Calculated properties

## HfNi4S4 (I-42m), +1% biaxial strain in the (110) plane, other dimensions held
r²SCAN results
density of states within about 0.2 eV of the Fermi energy: 0.870 states/eV per atom
strain energy per atom: 2.461 meV atom⁻¹
mean biaxial stress (tension positive): 2.275 GPa

## CdAsI (P21/m), on the lattice of CdSbI
rVV10 results
density of states within about 0.2 eV of the Fermi energy: 0.234 states/eV per atom
G_Hill: 5.85 GPa
Young's modulus (Voigt–Reuss–Hill average): 13.59 GPa
ν (Hill average): 0.161

## Ir3PtCu (R3m), at 2.5 GPa
BLYP results
density of states within about 0.2 eV of the Fermi energy: 1.117 states/eV per atom

## ZrGe2 (P6222)
OFR2 results
density of states within about 0.2 eV of the Fermi energy: 0.397 states/eV per atom

## IrGa (R-3m)
HSE06 results
density of states within about 0.2 eV of the Fermi energy: 0.448 states/eV per atom
mean carrier speed at the Fermi energy: 8.432 10⁵ m/s

## Yb3InC (Pm-3m), -1.5% uniaxial strain along [111], other dimensions held
SCAN results
density of states within about 0.2 eV of the Fermi energy: 1.434 states/eV per atom

## Cu2FeAlO4 (P-3m1)
WC results
density of states within about 0.2 eV of the Fermi energy: 0.436 states/eV per atom
spin polarization near the Fermi level: -99.59 %
maximum local spin moment: 1.008 μ_B

## A15 V3Pd (Pm-3n)
mBEEF results
density of states within about 0.2 eV of the Fermi energy: 1.492 states/eV per atom